* BaMg2O3 (#71), -0.75% biaxial strain in the (010) plane: HSEsol calculated lowest direct bandgap 4.859 eV
* TaW3Mo3Al (#146): DFT-PBEsol elastic constant C33 357.0 GPa, elastic constant C44 141.2 GPa, Poisson's ratio νH in the Hill approximation 0.319, longitudinal sound velocity vl (polycrystalline) 5.370 km s⁻¹, aggregate shear-wave velocity VS 2.770 km s⁻¹, θD^el 368.7 K